Formula	Symmetry	Case	Functional	Remark	Result
Ir (iridium)	No. 225	mode I cleavage on (211), interlayer spacing 0.78 Å at the cleavage plane	PBEsol on rescaled r²SCAN geometries	not checked against measurements	relaxed work of separation (both faces together, in the 1×1 cell) 6.37 J/m²; rigid work of separation (both faces together, unrelaxed) 6.70 J/m²; peak traction (in rigid separation, estimated at r2SCAN's peak opening) 43.4 GPa
Cu (copper)	No. 225	decohesion at a (111) layer of beryllium atoms substituting for copper, Be coverage 4.52 atoms nm⁻² or 1 per 4 primitive 1×1 cells, no net cell charge, cleavage through a 2.06 Å interlayer gap	r2SCAN	not checked against measurements	relaxed work of separation (both faces together) 3.22 J/m²
Co (cobalt metal)	No. 194	decohesion at a (0001) layer of rhenium atoms substituting for cobalt, Re coverage 4.78 atoms nm⁻² or 1 per 4 primitive 1×1 cells, no net cell charge, cleavage through a 1.98 Å interlayer gap	r²SCAN+rVV10 on rescaled PBEsol geometries	not checked against measurements	relaxed work of separation (both faces together) 5.33 J/m²
MoSi₂ (moly disilicide)	No. 139	mode I cleavage on (001), C11b phase, cleavage between adjacent Si layers, interlayer spacing 1.33 Å	r²SCAN+rVV10 on r²SCAN geometries	not checked against measurements	relaxed work of separation (both faces together, in the 1×1 cell) 5.47 J/m²; rigid work of separation (both faces together, unrelaxed) 5.58 J/m²; peak traction (in rigid separation, estimated at r2SCAN's peak opening) 36.5 GPa
Ru (ruthenium metal)	No. 225	mode I cleavage on (111), interlayer spacing 2.19 Å at the cleavage plane	RPBE on rescaled r²SCAN geometries	not checked against measurements	relaxed work of separation (both faces together, in the 1×1 cell) 4.33 J/m²; rigid work of separation (both faces together, unrelaxed) 4.53 J/m²; peak traction (in rigid separation, estimated at r2SCAN's peak opening) 34.0 GPa
TaC (tantalum monocarbide)	No. 225	mode I cleavage on (110), stepped cut, 4.46 × 6.31 Å cell	PBEsol on rescaled r²SCAN geometries	not checked against measurements; may be of another magnetic state; may depend on the slab's thickness	relaxed work of separation (both faces together, for the lowest structure found in r2SCAN) 5.51 J/m²
Rh	Fm-3m	cleavage through a sheet of Mg on Rh sites in the (111) plane, 4.0 Mg per nm² or 1 per 4 primitive cells of the plane, neutral cell, cut between atomic planes 2.19 Å apart	r²SCAN+rVV10 on r²SCAN geometries	not checked against measurements	relaxed work of separation (both faces together) 4.99 J/m²
NbAl3	I4/mmm	cleavage on the (001) plane, D022 structure, cut between atomic planes 2.14 Å apart, with Al outermost on one side and Nb and Al on the other	PBEsol on rescaled r²SCAN geometries	not checked against measurements; may depend on the slab's thickness	relaxed work of separation (both faces together, in the 1×1 cell) 4.50 J/m²
Al (aluminium)	No. 225	(111) cleavage through a layer of interstitial H, H coverage 4.84 atoms nm⁻² or 1 per 3 primitive 1×1 cells, no net cell charge, cleavage through a 2.30 Å interlayer gap	r2SCAN	not checked against measurements	relaxed work of separation (both faces together) 1.429 J/m²
Si3N4	P63/m	cleavage on the (0001) plane, β-Si3N4-type structure, cut between atomic planes 1.45 Å apart, with Si and N outermost on both sides	r²SCAN+rVV10 on r²SCAN geometries	not checked against measurements; may depend on the slab's thickness	relaxed work of separation (both faces together, in the 1×1 cell) 6.07 J/m²
Mo (molybdenum)	No. 229	(110) cleavage through a layer of interstitial H, H coverage 3.56 atoms nm⁻² or 1 per 4 primitive 1×1 cells, no net cell charge, cleavage through a 2.23 Å interlayer gap	RPBE on rescaled r²SCAN geometries	not checked against measurements	relaxed work of separation (both faces together) 4.53 J/m²
RuAl	Pm-3m	cleavage on the (310) plane, cut between atomic planes 0.94 Å apart, with Ru and Al outermost on both sides	r2SCAN	not checked against measurements; r2SCAN probably overstates the clean faces' magnetism	relaxed work of separation (both faces together, in the 1×1 cell) 5.31 J/m²; rigid work of separation (both faces together, unrelaxed) 5.88 J/m²; peak traction (in rigid separation) 35.8 GPa; opening at the peak traction 0.6 Å; rigid work of separation per broken bond 0.52 eV
AuAl2	Fm-3m	cleavage on the (111) plane, fluorite-type structure, cut between atomic planes 1.73 Å apart, with Al outermost on both sides	r²SCAN+rVV10 on r²SCAN geometries	not checked against measurements	relaxed work of separation (both faces together, in the 1×1 cell) 2.81 J/m²; rigid work of separation (both faces together, unrelaxed) 2.87 J/m²; peak traction (in rigid separation, estimated at r2SCAN's peak opening) 18.2 GPa
BN	F-43m	cleavage on the (110) plane, cut between atomic planes 1.28 Å apart, with B and N outermost on both sides	r2SCAN	not checked against measurements	relaxed work of separation (both faces together, in the 1×1 cell) 5.85 J/m²; rigid work of separation (both faces together, unrelaxed) 9.80 J/m²; peak traction (in rigid separation) 90.8 GPa; opening at the peak traction 0.45 Å; rigid work of separation per broken bond 2.82 eV
HfN (hafnium mononitride)	No. 225	mode I cleavage on (110), separated between two adjacent mixed Hf–N layers, originally 1.60 Å apart	RPBE on rescaled r²SCAN geometries	not checked against measurements	relaxed work of separation (both faces together, in the 1×1 cell) 4.65 J/m²; rigid work of separation (both faces together, unrelaxed) 5.06 J/m²; peak traction (in rigid separation, estimated at r2SCAN's peak opening) 37.5 GPa
fcc Rh(111) – a-Ta₃SiN₂ – fcc Rh(111) junction, a-Ta₃SiN₂ melt-quenched and about 10 Å thick	-	minimum energy among 3 small samples, stack listed from the bottom, parallel close-packed rows, electrodes aligned with each other	RPBE	the same calculation in r2SCAN missed its lab check; a learned potential made the glass; the parted faces rebuild	relaxed work of separation (at the weakest rigid cut) 2.70 J/m²